| Crystal | Space group | System | Method | Result |
|---|---|---|---|---|
| Cd1 Hg2 Te3 | - | (010)-oriented film, film thickness ~14 Å, {110}-oriented with respect to the parent cubic axes | DFT (r2SCAN) | calculated bandgap 0.90 eV |
| costibite CoSbS | Pmn21 | Nb substituting for Sb, 1 in 8 | r2SCAN+rVV10 | density of states within about 0.4 eV of the Fermi energy 0.115 states/eV per atom |
| ordered ZrSi0.5Ge0.5(010) | P21/m | 5.8 Å slab | PET-OMAD-S (machine-learned potential) | surface energy γ 1.81 J/m^2 |
| Sr3CaMg8 | P3m1 | - | MACE-MPA-0 (machine-learned potential) | B0 26 GPa |